First-principles data

r2SCAN on r2SCAN+rVV10 geometries predicts that a surface Si atom (bonded to 3 Si, and to Si of the adsorbate; 0.3 Å below the adsorbate-free surface's top heavy atom) beside reacted SiF4 (split into F3Si (on Si) and F (on Si)) on adsorbate-free Si(100) with buckled Si-Si dimers in a p(2×2) arrangement (adsorption density 0.85 nm⁻²) (remark: other products may be lower) has a ground-state Bader charge of Si of 0.34 e and a QTAIM charge of Si in the presence of the core hole, including the hole's charge of -1.51 e.

r2SCAN on r2SCAN+rVV10 geometries predicts that a surface Si atom (bonded to 3 Co, and to O of the adsorbate; level with the adsorbate-free surface's top heavy atom) beside intact adsorbed NO on CoSi<sub>2</sub>(111) without adsorbates, its outer trilayer consisting of one Co plane between two Si planes (adsorption density 0.91 nm⁻²) has a ground-state Bader charge of Si of 1.11 e and a QTAIM charge of Si in the presence of the core hole, including the hole's charge of 0.36 e.

r2SCAN on r2SCAN+rVV10 geometries predicts that a surface Si atom (bonded to 4 O, and to O of the adsorbate; 1.0 Å below the adsorbate-free surface's top heavy atom) beside intact adsorbed AlMe2(OiPr) on dried non-crystalline SiO<sub>2</sub> with strained, surface-exposed Si and free OH at an areal density of 1.4 nm⁻² (adsorption density 0.69 nm⁻²) (remark: one small patch, and a learned potential made the glass; the surface is metastable, as it has a lower form; at best metastable, as a reacted form is lower) has a ground-state Bader charge of Si of 3.23 e and a QTAIM charge of Si in the presence of the core hole, including the hole's charge of 3.37 e.

r2SCAN on r2SCAN+rVV10 geometries gives a Si atom (bonded to N and 3 C) of intact adsorbed SiMe3(NEt2) on Ru(0001), with a quarter layer of O in hcp hollows (2×2) (coverage 0.99 per nm²) a ground-state Bader charge of Si of 2.86 e.

r2SCAN on r2SCAN+rVV10 geometries predicts that a surface Si atom (bonded to H, Si and Ge, and to F of the adsorbate; level with the adsorbate-free surface's top heavy atom) beside reacted NF3 (split into F2N (on Ge) and F (on Si)) on (2×1)-reconstructed Si<sub>0.5</sub>Ge<sub>0.5</sub>(100) with each dimer atom capped by a single H (adsorption density 0.82 nm⁻²) (remark: one random arrangement of the alloy; other products may be lower) has a ground-state Bader charge of Si of 1.51 e and a QTAIM charge of Si in the presence of the core hole, including the hole's charge of 0.71 e.

r2SCAN meta-GGA predicts that carbon on the silicon site in 4H-SiC (P6<sub>3</sub>mc) (4H polytype, charge 0, on the Si site with 4 C at 1.88 to 1.89 Å, atom: Si with 4 C at 1.88 Å, 5.1 Å from the defect) has a ground-state Bader charge of Si of 2.75 e and a change in Si Bader charge relative to the perfect crystal of 0.01 e.

r2SCAN (VASP) predicts that Si substituting for As at an extrinsic stacking fault (ESF) on (111) in GaAs (F-43m) (in the q = -1 charge state) has a Q<sub>Bader</sub>(Si), site nearest the fault plane of -0.1 e, a distance from Si on the site closest to the fault plane to its nearest Ga neighbor of 2.377 Å, a distance of the Si atom from its nominal position when occupying the site nearest the fault plane of 0.00 Å, a silicon Bader net charge away from the fault (bulk-like site) of -0.1 e, a d<sub>min</sub>(Si–Ga) far from the fault of 2.376 Å and a distance of the Si atom from its ideal site in the bulk-like region far from the fault of 0.00 Å.

r2SCAN on r2SCAN+rVV10 geometries gives a Si atom (bonded to 3 C and Cl) of intact adsorbed SiMe3Cl on fluorinated monoclinic HfO2(-111), with 18.3 F per nm² (coverage 0.76 per nm²) (remark: the surface is metastable, as it has a lower form; a bond of the surface opens) a ground-state Bader charge of Si of 2.77 e, a QTAIM charge of Si in the presence of the core hole, including the hole's charge of 1.77 e and an adsorbate Bader electron gain in the core-hole state (overstates charge transfer) of 0.08.

r2SCAN on r2SCAN+rVV10 geometries predicts that a surface Si atom (bonded to 4 N, and to F of the adsorbate; 1.8 Å below the adsorbate-free surface's top heavy atom) beside reacted XeF2 (split into Xe (with no bond to the surface) and 2 × F (on Si)) on amorphous Si<sub>3</sub>N<sub>4</sub> surface with 4.3 NH<sub>2</sub> and 4.3 NH groups per nm² (adsorption density 0.86 nm⁻²) (remark: one small patch, and a learned potential made the glass; the surface is metastable, as it has a lower form; other products may be lower) has a ground-state Bader charge of Si of 3.11 e and a QTAIM charge of Si in the presence of the core hole, including the hole's charge of 3.01 e.

r2SCAN meta-GGA predicts that a vacancy of Si next to interstitial H in Si2N2O (Cmc21) (charge -3, atom: Si with 3 N at 1.62 to 1.78 Å and 1 O at 1.67 Å, 2.9 Å from the defect) has a ground-state Bader charge of Si of 3.10 e and a change in Si Bader charge relative to the perfect crystal of -0.03 e.

r2SCAN on r2SCAN+rVV10 geometries gives a Si atom (in F3Si; bonded to 3 F, and to O and F of the surface) of reacted SiF4 (split into F3Si (on Al, F and O) and F (on Al)) on amorphous Al<sub>2</sub>O<sub>3</sub> with a surface fluorine density of 7.2 nm⁻² (adsorption density 0.90 nm⁻²) (remark: one small patch, and a learned potential made the glass; the surface is metastable, as it has a lower form; other products may be lower) a ground-state Bader charge of Si of 3.26 e, a QTAIM charge of Si in the presence of the core hole, including the hole's charge of 3.51 e and an adsorbate Bader electron gain in the core-hole state (overstates charge transfer) of 0.37.

r2SCAN on r2SCAN+rVV10 geometries gives a Si atom (bonded to N and 3 C) of intact adsorbed SiMe3(NMe2) on uncovered (110) face of tungsten (adsorption density 0.88 nm⁻²) a ground-state Bader charge of Si of 2.83 e, a QTAIM charge of Si in the presence of the core hole, including the hole's charge of 2.02 e and an adsorbate Bader electron gain in the core-hole state (overstates charge transfer) of 0.41.

r2SCAN on r2SCAN+rVV10 geometries predicts that a surface Si atom (bonded to 4 Ni and Si, and to O of the adsorbate; 0.1 Å above the adsorbate-free surface's top heavy atom) beside reacted SOCl2 (split into OS (on Ni and Si) and 2 × Cl (on Si)) on NiSi(010) (clean surface, Pnma indexing, b = shortest axis) (adsorption density 0.89 nm⁻²) (remark: the thin slab distorts; the surface is metastable, as it has a lower form; other products may be lower) has a ground-state Bader charge of Si of 1.04 e and a QTAIM charge of Si in the presence of the core hole, including the hole's charge of 0.40 e.

r2SCAN meta-GGA gives migration of the silicon interstitial in Ta<sub>4</sub>N<sub>5</sub> (I4/m) a q<sub>Bader</sub>(Si) at the transition state of 3.10 e, a Si magnetic moment at the saddle point of 0.0 μB, a relaxation volume at the saddle point of 11.2 Å3 and a d<sub>min</sub>(Si-N) at the TS of 1.80 Å.

r2SCAN on r2SCAN+rVV10 geometries predicts that a Si atom (bonded to 3 C and Cl) of intact adsorbed SiMe3Cl on bare cubic TaN(100), distorted (coverage 0.65 per nm²) (remark: the thin slab distorts; the surface is metastable, as it has a lower form; at best metastable, as a reacted form is lower) has a ground-state Bader charge of Si of 2.79 e.

r2SCAN meta-GGA gives a phosphorus atom occupying a silicon lattice site in ZrSiO<sub>4</sub> (I4<sub>1</sub>/amd) (charge +1, atom: Si with 4 O at 1.62 to 1.63 Å, 3.6 Å from the defect) a ground-state Bader charge of Si of 3.19 e and a change in Si Bader charge relative to the perfect crystal of 0.00 e.